DFT results

Task: estimate the r2SCAN result for MgSb₄O₁₁ (C2).
Answer: shear modulus G 96 GPa and E 239 GPa

Q: What does r2SCAN give for the (10-10) surface of LiCaCuSiS4 (P31)?
A: The surface formation energy is 0.44 J/m2.